With HSE06 on r²SCAN+rVV10 geometries, we obtain for wurtzite Al0.75Sc0.25N carrying Ti on the cation sublattice at 8.33% site occupancy and C on the anion sublattice at 8.33% site occupancy (stress-free, one quasi-random Al32Sc12Ti4C4N44 cell, lowest unconstrained path found for polarization reversal in 48 formula units) (remark: not checked against measurements) a ferroelectric switching energy barrier of 64.1 meV per formula unit.